DFT results

Q: What does transition-state theory on HSE06-D3(BJ)//r²SCAN+rVV10 with a ωB97M-V cluster correction give for the etch step (*Ge)(*GeH)2GeH + H2O(g) + H2O(g) → (*GeH)2GeH(OH) + *GeH + H2O(g) (H2O breaking the Ge-Ge back bond, with a second H2O as the proton's relay) on hydrogen-terminated germanium (110) with one Ge-H bond per top-layer atom (periodic slab with a lateral area of 1.36 nm²) (remark: r2SCAN+rVV10 missed its lab check on barriers)?
A: The log base 10 of the per-second reaction rate constant of the adsorbed species at 25 °C is -22.2, the log base 10 of the per-second reaction rate constant of the adsorbed species at 250 °C is -8.8 and the log base 10 of the per-second reaction rate constant of the adsorbed species at 600 °C is -1.8.

Task: estimate the transition-state theory on HSE06-D3(BJ)//r²SCAN+rVV10 result for the ligand transfer O* + Htfac → O-H* + tfac* (tfac = trifluoroacetylacetonate), which hands tfac to a top Mo atom (originally bonded to 6 O) on bare α-MoO3(010) (1.29 nm² cell) (remark: not checked against measurements; a lower path may exist; the slab may be too thin).
Answer: log10 of the kinetic constant in s⁻¹ for the adsorbed molecule passing over the barrier at 150 °C -5.1, log10 of the kinetic constant in s⁻¹ for the adsorbed molecule passing over the barrier at 250 °C -1.8 and log10 of the kinetic constant in s⁻¹ for the adsorbed molecule passing over the barrier at 350 °C 0.4

Task: estimate the transition-state theory on HSE06-D3(BJ)//r²SCAN+rVV10 with a ωB97M-V cluster correction result for the reaction SiH2CH3* + H* → SiH2* + CH4(g) (elimination from an adsorbed fragment; the group's CH3 leaves with the other site's H) at two bonded surface atoms (Ge-SiH2CH3 and Ge-H) on (110)-oriented Si with an otherwise H-saturated surface (periodic cell with a 1.25 nm² cross section) (remark: not checked against measurements).
Answer: log10 of the rate constant of crossing the barrier in s⁻¹ (from the start of the path, 400 °C) -7.1, log10 of the rate constant of crossing the barrier in s⁻¹ (from the start of the path, 600 °C) -2.4, log10 of the rate constant of crossing the barrier in s⁻¹ (from the start of the path, 800 °C) 0.6 and log10 of the rate constant of crossing the barrier in s⁻¹ (from the start of the path, 1000 °C) 2.7

Q: What does transition-state theory on rev-vdW-DF2//r²SCAN+rVV10 give for the etch step (*Si)3Si(CH3) + HF(g) + HF(g) → (*Si)2SiF(CH3) + *SiH + HF(g) (HF breaking the Si-Si back bond, with a second HF as the proton's relay) on Si(111), with one CH3 on each top Si atom (1.15 nm² cell) (remark: r2SCAN+rVV10 missed its lab check on barriers)?
A: The log base 10 of the per-second reaction rate constant of the adsorbed species at 25 °C is -19.1, the log base 10 of the per-second reaction rate constant of the adsorbed species at 250 °C is -6.9 and the log base 10 of the per-second reaction rate constant of the adsorbed species at 600 °C is -0.5.

Task: estimate the transition-state theory on r²SCAN+rVV10 result for the reaction Zn-O-H* + HfCl4 → Zn-O-HfCl3* + HCl (next cycle's ligand exchange; following O-H* + ZnMe2 → O-ZnMe* + CH4 and then O-ZnMe* + H2O → O-Zn(OH)* + CH4; the grafted Zn is bonded to one O and one OH of the surface) on α-cristobalite SiO₂(101) surface with a single-silanol density of 4.9 nm⁻² (1.63 nm² slab cell) (remark: this method missed its lab check on barriers; the products lie above the transition state).
Answer: log10[k(100 °C)/s⁻¹], starting from the adsorbed state -3.1, log10[k(200 °C)/s⁻¹], starting from the adsorbed state 0.4, log10[k(300 °C)/s⁻¹], starting from the adsorbed state 2.7 and log10[k(400 °C)/s⁻¹], starting from the adsorbed state 4.3

Q: What does transition-state theory on rev-vdW-DF2//r²SCAN+rVV10 give for the etch step (*N)2(*NH)GeF + HCl(g) → (*N)2GeClF···*NH2 (HCl adding across the Ge-N back bond (to *NH); Ge in place of the reacting Si atom) on β-phase Si₃N₄ (0001) surface functionalized with NH₂ at 6.0 groups/nm² and NH at 6.0 groups/nm² (periodic slab with a lateral area of 1.50 nm²) (remark: r2SCAN+rVV10 missed its lab check on barriers; a higher saddle may lie on the way; a proton is already shared or passed in the adsorbed state)?
A: The log base 10 of the per-second reaction rate constant of the adsorbed species at 25 °C is -5.4, the log base 10 of the per-second reaction rate constant of the adsorbed species at 250 °C is 2.6 and the log base 10 of the per-second reaction rate constant of the adsorbed species at 600 °C is 6.8.

Q: What does transition-state theory on RPBE//r²SCAN+rVV10 give for the ligand transfer F* + AlCl(CH3)2 → Cl* + AlF(CH3)2, which hands Cl to a top La atom (originally bonded to 9 F) on LaF3(0001) (1.33 nm² cell) (remark: r2SCAN+rVV10 missed its lab check on barriers; a higher saddle may lie on the way; a lower path may exist; the products lie above the transition state; the saddle may be that of another motion)?
A: The log10 of the kinetic constant in s⁻¹ for the adsorbed molecule passing over the barrier at 150 °C is 7.8, the log10 of the kinetic constant in s⁻¹ for the adsorbed molecule passing over the barrier at 250 °C is 8.8 and the log10 of the kinetic constant in s⁻¹ for the adsorbed molecule passing over the barrier at 350 °C is 9.5.

Q: What does transition-state theory on HSE06-D3(BJ)//r²SCAN+rVV10 give for the reaction O-Mg(C5H5)* + H2O → O-Mg(OH)* + CpH (co-reactant's ligand exchange; following O-H* + MgCp2 → O-Mg(C5H5)* + CpH; the grafted Mg is bonded to one O and one OH of the surface) on amorphous InGaZnO4 with 6.9 OH per nm² (1.16 nm² cell) (remark: r2SCAN+rVV10 missed its lab check on barriers; one patch of a glass that a learned potential made; the products lie above the transition state)?
A: The log10[k(400 °C)/s⁻¹], starting from the adsorbed state is 8.4.

Q: What does transition-state theory on r²SCAN+rVV10 give for the reaction Et* → CH2=CH2* + H* (ligand's decomposition on a metal; following C2H6 → Et* + H) on bare Cu(111) (0.88 nm² cell)?
A: The log k (base 10, s⁻¹), 100 °C is 4.7, the log k (base 10, s⁻¹), 200 °C is 6.4, the log k (base 10, s⁻¹), 300 °C is 7.5 and the log k (base 10, s⁻¹), 400 °C is 8.3.

Q: What does transition-state theory on RPBE//r²SCAN+rVV10 give for the reaction O-Zr(C5H5)(NMe2)2* → O-Zr(C5H5)(NMeCH2)* + HNMe2 (hydrogen transfer between ligands; following O-H* + ZrCp(NMe2)3 → O-Zr(C5H5)(NMe2)2* + HNMe2; the grafted Zr is bonded to two O of the surface) on hydroxylated monoclinic ZrO₂(-111) with 4.5 bridging OH/nm² (1.33 nm² slab cell) (remark: not checked against measurements; the products lie above the transition state)?
A: The log k (base 10, s⁻¹), 100 °C is -11.9, the log k (base 10, s⁻¹), 200 °C is -6.7, the log k (base 10, s⁻¹), 300 °C is -3.2 and the log k (base 10, s⁻¹), 400 °C is -0.8.

Task: estimate the transition-state theory on rev-vdW-DF2//r²SCAN+rVV10 result for the reaction GeH4(g) → GeH3* + H* (dissociative adsorption) at the two atoms of one dimer (bare Si and bare Si) on clean Si(001)-2×1, with one Sb atom in the nearest like top site that isn't bonded to the site (2.36 nm² cell) (remark: r2SCAN+rVV10 missed its lab check on barriers).
Answer: log10[k(800 °C)/s⁻¹], starting from the adsorbed state 10.5 and log10[k(1000 °C)/s⁻¹], starting from the adsorbed state 10.8

Q: What does transition-state theory on RPBE//r²SCAN+rVV10 give for the reaction MoO2Cl2 → MoO2Cl* + Cl* (dissociative adsorption) on InP(110) clean surface (1.47 nm² slab cell) (remark: r2SCAN+rVV10 missed its lab check on barriers)?
A: The log10[k(100 °C)/s⁻¹], starting from the adsorbed state is 11.9, the log10[k(200 °C)/s⁻¹], starting from the adsorbed state is 12.0, the log10[k(300 °C)/s⁻¹], starting from the adsorbed state is 12.1 and the log10[k(400 °C)/s⁻¹], starting from the adsorbed state is 12.1.